First-principles data

compound, space group, system, functional, surface energy per unit area [J/m2]
SrCa3Sn4O12, Pm, (10-1) surface, r2SCAN, 1.40